Calculated properties

O_i in amorphous InGaZnO4 with a low mass density of 5.24 g/cm³, site geometry at q = 0: peroxide, O(1)–In 2.15, 2.43 Å, O(2)–In 2.15, 2.23 Å, EF = EC, ½O2 reference; hybrid DFT (HSE06) (remark: a learned potential made the glass; not checked against measurements, and a related check on crystals missed; a single hole may be bound too weakly; one site in one model; includes a lasting rearrangement of the glass); energy of formation for charge state -1 0.19 eV
amorphous Al2O3 surface with an F coverage of 7.2 nm⁻², reaction Al(Me2amd)2* + F* + H(Me2amd)(g) → Al(Me2amd)3* + HF(g) (Me2amd = N,N'-dimethylacetamidinate) at a top Al atom (originally bonded to 2 O and 2 F), 1.11 nm² surface cell; rev-vdW-DF2//r²SCAN+rVV10 (remark: not checked against measurements; crowded by its periodic images; one patch of a glass that a learned potential made; the surface is metastable, as it has a lower form); reaction energy of the ligand uptake step 0.71 eV
clean (101) surface of anatase TiO2, etch step *TiCl + HCl(g) → *TiCl-Cl + H (on 1 O) (HCl splitting its H-Cl bond; once the site has reacted with 1 HCl), 1.16 nm² surface cell; RPBE//r²SCAN+rVV10 (remark: not checked against measurements; a higher saddle may lie on the way; the saddle covers only a later part of the step); intrinsic barrier from the adsorbed state 0.15 eV; transition-state energy vs. reactants at infinite separation 0.04 eV
In-Ga-Zn oxide (amorphous, 3:1:1 metal atomic ratio), nearest metal to an H on metal at interstitial H (charge -1); HSE06 ΔSCF on r²SCAN geometries (remark: not checked against measurements; a learned potential made the glass; without the cell's charged background, about 0.2 eV higher per unit of positive charge; most sites include a lasting rearrangement of the glass; most sites probably have a lower form); mean In 3d core-level binding-energy shift over 10 In sites (relative to the In mean in the defect-free film) -0.17 eV; In 3d CLS (min. of 10 In sites, site BE minus average In BE in the defect-free film) -0.49 eV; In 3d core-level shift (CLS) from the mean In 3d BE of the defect-free film, maximum across the 10 sites that are In 0.14 eV; ΔEB(In 3d) averaged over the 3 sites with a first coordination shell of 4 O and 1 H, measured from the mean In value in the film without defects 0.00 eV; ΔEB(In 3d) averaged over the 7 sites with a first coordination shell of 5 O and 1 H, measured from the mean In value in the film without defects -0.24 eV
hydroxylated monoclinic HfO2(-111) with terminal and bridging OH densities of 2.3 and 2.3 nm⁻² respectively, band of the Si-O stretch of O bonded to Hf and Si (one mode per cell) at the reacting site after the step O-H* + SiMe2(NMe2)2 → O-SiMe2(NMe2)* + HNMe2, cell area 1.3 nm²; rev-vdW-DF2 (remark: the product may have lower forms); average length of the stretching bonds 1.642 angstrom
a stack of α-In2Se3-type In2S3 (fourfold side down), α-In2Se3-type In2S3 (fourfold side up) and α-In2Se3-type In2S3 (fourfold side up) (bottom to top) in AbBcA BaCcB CbAaC stacking, sites lettered from the bottom, anions in capitals; optB86b-vdW (remark: not checked against measurements; rough, as the gap is nearly or fully closed); VB edge position relative to E_vac on the upper side -4.523 eV; energy of the conduction band bottom with the top-side vacuum level set to zero -4.547 eV
near-interface V_O in a Hf0.5Zr0.5O2/SiO2/Si(001) heterostructure, 0.1 Å into the amorphous Hf0.5Zr0.5O2 from interface 2, the first interface of SiO2 with Hf0.5Zr0.5O2, total charge +1, reaction: H in the O vacancy → the vacancy + H on a nearby anion; r²SCAN + harmonic transition-state theory (remark: one path at one site in one model; only H's modes are counted, with one too many at the saddle; no tunnelling; not checked against measurements); hydrogen-to-deuterium isotope effect on the forward reaction rate at 125 °C 1.2; hydrogen-to-deuterium isotope effect on the forward reaction rate at 400 °C 1.1
F_O defect in a-In-Ga-Zn-O with a cation ratio of In:Ga:Zn = 1:4:1, relative to half a molecule each of F2 and O2, electron chemical potential at the CBM, O site with original nearest neighbours Ga at 1.82, 1.83 Å and Zn at 2.02 Å; HSE06 (relaxed in HSE06) (remark: a learned potential made the glass; not checked against measurements; one site in one model); energy of formation for charge state +1 0.23 eV